First-principles data

SrCu2SeS in Cmcm by r2SCAN -> Sr-4d N(EF) per eV per Sr atom 0.001, Cu-3d N(EF) per eV per Cu atom 0.011, Se-4p N(EF) per eV per Se atom 0.023, S-3p N(EF) per eV per S atom 0.004
RbLiSnTe2 in C2/m by r2SCAN+rVV10 -> average QTAIM charge of Rb 0.80 e, average QTAIM charge of Li 0.87 e, average QTAIM charge of Sn 0.50 e, average QTAIM charge of Te -1.09 e
MgRh2Zn6 in C2/m by r2SCAN -> average QTAIM charge of Mg 1.59 e, average QTAIM charge of Rh -0.96 e, average QTAIM charge of Zn 0.06 e
Sr2Mg2P3 in C2/m by r2SCAN -> conduction-band effective mass 0.65 mₑ
MgHf2Ti3N6 in C2/m by r2SCAN -> spectral width of the hyperbolic regime 0.00 eV, mean interband ε″ (800–2500 nm) 31
Li2YNpO6 in R-3 by r2SCAN -> cell volume per atom 12.5 Å^3/atom
AgIrO4 in P-1 by r2SCAN -> largest local spin moment inside an integration sphere 0.30 μ_B
Sc5Te8 in C2/m by r2SCAN+rVV10 -> elastic constant C11 55.8 GPa, elastic constant C12 29.2 GPa, elastic constant C13 27.8 GPa, elastic constant C22 63.8 GPa, elastic constant C23 25.6 GPa, elastic constant C33 66.6 GPa
Ba2Ir2As2N in P-1 by r2SCAN -> N(EF) including spin-orbit coupling 0.39 per eV per atom
C10H11N3OS in P-1 by HSE06 -> calculated band gap 3.66 eV
FeSO3 in Pnma by r2SCAN+U -> calculated band gap 3.20 eV
CaPb3I8 in R-3m by r2SCAN+rVV10 -> cell volume per atom 41.9 Å^3/atom
Ba7H12Cl2 in P-6 by r2SCAN -> electron density-of-states effective mass 4.3 mₑ, effective density of states in the conduction band at room temperature 2.2e+20 per cm³, energy separation between the two lowest conduction bands 0.04 eV, effective mass of a hole (m*h) 3.7 mₑ, density-of-states mass md* for holes 6.7 mₑ, effective DOS Nv (T = 300 K) 4.4e+20 per cm³
MgZn4Al2 in I4/mmm by r2SCAN -> plasma energy 7.67 eV, RMS Fermi velocity 11.6 ×10⁵ m/s, electrical resistivity times electron MFP 10.3 ×10⁻¹⁶ Ω m², ħω_p,min 7.50 eV, largest principal value of ωp 7.76 eV, ρλ along the most favorable axis 10.3 ×10⁻¹⁶ Ω m²
Ti2Nb2C3 in C2/m by r2SCAN -> magnitude of the Nb quadrupole coupling constant 68.4 MHz, highest Nb NQR frequency 11.3 MHz
ordered Mg0.5Zn0.5In in P4/mmm by r2SCAN -> unscreened free-carrier plasma energy ħω_p 9.88 eV, minimum unscreened ħω_p over polarizations 9.48 eV, ħω of the lowest plasmon 11.51 eV, LSPR quality factor −ε′/ε″ (λ = 633 nm) 2.4, opaque-surface solar absorptance α_sol 12 %, T_lum (film thickness 10 nm) 14 %
C16H22Cl2N2O6PdS2 in P-1 by r2SCAN+rVV10 shifted to the HSE06 gap -> direct absorption onset at α = 1 μm⁻¹ 3.93 eV, calculated absorption onset energy minus bandgap 0.19 eV, direct absorption onset at α = 10 μm⁻¹ 4.64 eV, direct contribution to the absorption coefficient at 589 nm 0.00 per μm, ideal solar cell efficiency for a 0.5 μm thick absorber with direct absorption only 0.1 %
Mg3ZnAl in C2/m by r2SCAN -> reflectance at a wavelength of 450 nm 84 %, reflectance at a wavelength of 550 nm 83 %, reflectance at a wavelength of 633 nm 81 %, reflectance at a wavelength of 650 nm 80 %
SrNiRhSb2 in P4/nmm by r2SCAN -> unscreened free-carrier plasma energy ħω_p 4.43 eV, minimum unscreened ħω_p over polarizations 3.17 eV, ħω of the lowest plasmon 14.57 eV, LSPR quality factor −ε′/ε″ (λ = 633 nm) 0.44, opaque-surface solar absorptance α_sol 43 %, T_lum (film thickness 10 nm) 49 %
BaPdWO6 in P312 by r2SCAN -> elastic constant C11 186 GPa, elastic constant C12 98.6 GPa, elastic constant C13 61.8 GPa, elastic constant C33 107 GPa, elastic constant C44 33.6 GPa, elastic constant C15 -14.2 GPa
K2MoOS3 in Pnma by r2SCAN+rVV10 -> conduction-band effective mass 1.30 mₑ
SrLa2Cu2 in P4/mbm by r2SCAN -> magnitude of the La quadrupole coupling constant 29.2 MHz, highest La NQR frequency 5.99 MHz, electric field gradient (EFG) Vzz at copper nuclei -4.45 ×10²¹ V/m², copper electric field gradient (EFG) asymmetry parameter 0.46, magnitude of the Cu quadrupole coupling constant 23.7 MHz, highest Cu NQR frequency 12.2 MHz
TmRh2Ge2 in I4/mmm by r2SCAN -> elastic constant C11 224 GPa, elastic constant C12 120 GPa, elastic constant C13 107 GPa, elastic constant C33 244 GPa, elastic constant C44 65.1 GPa, elastic constant C66 99.5 GPa
delta-Mg(BH4)2 by r2SCAN shifted to the HSE06 gap -> direct absorption onset at α = 1 μm⁻¹ 7.29 eV, calculated absorption onset energy minus bandgap 0.59 eV, direct absorption onset at α = 10 μm⁻¹ 7.94 eV, direct contribution to the absorption coefficient at 589 nm 0.00 per μm, ideal solar cell efficiency for a 0.5 μm thick absorber with direct absorption only 0.0 %
CaAu6In in Pm-3 by r2SCAN -> cell volume per atom 19.6 Å^3/atom
TiPdIn2 in P4/mmm by r2SCAN -> Ti 3d orbital occupancy per atom 2.9, band center ε_3d − EF of occupied Ti states -1.28 eV, Pd 4d orbital occupancy per atom 9.4, band center ε_4d − EF of occupied Pd states -3.28 eV, In 5s orbital occupancy per atom 1.0, band center ε_5s − EF of occupied In states -6.41 eV
CaCoSnO4 in Imma by r2SCAN+U -> magnitude of the Co quadrupole coupling constant 105 MHz, highest Co NQR frequency 22.0 MHz, electric field gradient (EFG) Vzz at tin nuclei -10.0 ×10²¹ V/m², tin electric field gradient (EFG) asymmetry parameter 0.77
ordered CaIn0.5Ga0.5 in P4/mmm by r2SCAN -> Ga 4p orbital occupancy per atom 2.7, band center ε_4p − EF of occupied Ga states -1.47 eV
CeHf7O16 in P-1 by r2SCAN -> average volume of cerium atoms by Bader partitioning 14.7 Å3, average volume of hafnium atoms by Bader partitioning 9.9 Å3, average volume of oxygen atoms by Bader partitioning 12.6 Å3
Li4DyY3S8 in R-3m by r2SCAN shifted to the HSE06 gap -> ordinary-ray index of refraction at a wavelength of 589 nm 2.47, refractive index at 589 nm for light polarized along c 2.36
CaY2Au6 in P6/mmm by r2SCAN -> unscreened free-carrier plasma energy ħω_p 4.86 eV, minimum unscreened ħω_p over polarizations 3.78 eV, ħω of the lowest plasmon 11.39 eV, LSPR quality factor −ε′/ε″ (λ = 633 nm) 0.76, opaque-surface solar absorptance α_sol 36 %, T_lum (film thickness 10 nm) 45 %
RhIrGaAl in F-43m by r2SCAN (remark: metallic, and in good metals electrons carry most of the heat) -> bulk modulus divided by modulus of rigidity 2.71, longitudinal speed of sound 5.37 km/s, transverse sound velocity 2.67 km/s, average sound speed v_avg 3.00 km/s, Debye temp. 375 K, κph,min 1.1 W/m·K